Simulation summary

monoclinic BiTeS (C2/m, #12) was studied in PBEsol, where its K0 equals 26 GPa.

Within HSE06, YCu2Si (P63/mmc) is found to have a K0 of 100 GPa.

Within BEEF-vdW, HfNbRh6 (P4/mmm) is found to have a calculated band gap of 0.0 eV.

orthorhombic LaPtIn₃ (Fmm2, #42) was studied in r²SCAN, where its DOS within ~0.4 eV of EF equals 0.465 states/eV per atom.

BeZnCdTe3 (Cc) was studied in r²SCAN, where its mh* (harmonic average over directions) equals 0.329 m0, its isotropic shear modulus μ (Hill approximation) equals 24.54 GPa, its Hill Young's modulus EH equals 63.04 GPa, its maximum zone-centre vibrational frequency of the computational cell equals 434.3 1/cm, its energy of mixing ΔE_mix (reference states: BeCd₂Te₃ and BeZn₂Te₃, both in space group Cc) equals 3.698 meV atom⁻¹ and its Poisson's ratio νH in the Hill approximation equals 0.285.

rhombohedral B₆P (boron subphosphide) (R3̄m, #166) (at 15 GPa) was studied in PET-MAD-S 1.6 (machine-learned potential), where its Tr(κL)/3 at 300 K equals 168.9 W/m-K, its in-plane (⊥ c) lattice thermal conductivity at 300 K equals 182.2 W/m-K, its phonon thermal conductivity along the c-axis at 300 K equals 142.2 W/m-K and its lattice thermal conductivity (κxx + κyy + κzz)/3 at 300 K with one isotope per element equals 189.9 W/m-K. Experimentally, B6P (rhombohedral, R-3m) at ambient pressure has a thermal conductivity of 0.38 W/(cm K).

trigonal CaLa₂Te₃ (P3̄m1, #164) (+1.8% shear strain between [0001] and [1-100]) was studied in r²SCAN, where its lowest zone-center optical phonon frequency (negative if imaginary) equals 69.91 1/cm.

Within rVV10, orthorhombic SnH₃Cl (Cmc2₁, #36) (at 4 GPa) is found to have a lowest zone-center optical phonon frequency (negative if imaginary) of 32.86 1/cm.

tetragonal ZnCd₂HgS₄ (P4̄2m, #111) was studied in PBEsol, where its calculated band gap equals 0.7 eV.

Within SevenNet-l3i5 (machine-learned potential), arsenopyrite-type iridium pernitride (+2.4% uniaxial strain along [010], other dimensions held) (remark: without LO-TO splitting) is found to have a highest-frequency Γ mode without LO–TO splitting of 770 1/cm.

Within PBEsol, Ba2Sb2O7 (Imma) is found to have a mean atomic volume of 15 Å³/atom.

Within LDA, TiCoAuGa (I-4m2) (at 4 GPa) is found to have a DOS within ~0.2 eV of EF of 0.525 states/eV per atom, an average Fermi velocity of 2.195 10⁵ m/s, a spin polarization near the Fermi level of 25.65 % and a maximum site-projected spin moment of 0.814 Bohr magnetons.